DFT results

cubic AlWTaTi [F-43m, cubic], (110)-oriented surface, 4.5 Å film by r2SCAN+SOC → density of electronic states g(E) within roughly 0.2 eV on either side of the Fermi level 1.067 states/eV per atom
Ga3Ta5, (100) slab, about 10 Å thick, with Al for the outermost Ga by DFT-PBEsol → work function φ 4.3 eV
monoclinic Zr2Sc2Se5S [Pm, monoclinic] by DFT-PBEsol → calculated Eg 0.0 eV
tetragonal CuAu5 [P4/mmm, tetragonal], (110)-oriented surface, 4.0 Å film by HISS → density of electronic states g(E) within roughly 0.2 eV on either side of the Fermi level 0.267 states/eV per atom
NaLi3S4 [C222] by DFT-PBEsol → ρ_calc 1.607 g/cm3, mean nearest-neighbour distance 2.324 angstrom, lattice parameter along the a axis 6.428 angstrom, b-axis length 8.217 angstrom, c-axis lattice parameter 6.730 angstrom, average distance d_avg from Li to the 4 nearest atoms 2.488 angstrom
Ta5WC6 [C2/m], neutral Ta vacancy (site 2 of 3), 36-atom cell by DFT-r2SCAN → density of electronic states g(E) within roughly 0.4 eV on either side of the Fermi level 0.241 states/eV per atom
monoclinic Bi2AuY [C2/m, monoclinic], neutral Au monovacancy (VAu), 32-atom cell, from the pure elements by DFT-r2SCAN → formation enthalpy 0.3 eV
rhombohedral BiRh2MgO6 [R3, rhombohedral] by PBEsol+DMFT → largest lasting magnetic moment of any d shell in the paramagnetic regime 0.082 μ_B, largest instantaneous d-shell moment m_inst 1.166 μ_B
tetragonal Hf4CN3 [P4/mmm, tetragonal], (110)-oriented surface, 9.1 Å film by DFT-r2SCAN → density of electronic states g(E) within roughly 0.2 eV on either side of the Fermi level 0.256 states/eV per atom
monoclinic Cd2Mg2SeTe3 [C2, monoclinic], neutral antisite Mg on the Cd sublattice (MgCd) (next to 4 Te), 32-atom cell, from the pure elements by DFT-PBEsol → formation enthalpy -0.9 eV
Rb3PdF5 [P4/mbm], Br substituting for F (next to 4 Rb), 1 in 20 by DFT-HSE06 → calculated width of the largest electronic gap close to EF 4.321 eV, calculated occupied-unoccupied gap 4.321 eV
monoclinic AlSc3Y2N6 [Pm, monoclinic], neutral N monovacancy (VN) (site 3 of 6), 24-atom cell by DFT-r2SCAN → average outward relaxation of the first-neighbor shell around the defect 0.064 angstrom, maximum host-atom displacement Δr_max 0.163 angstrom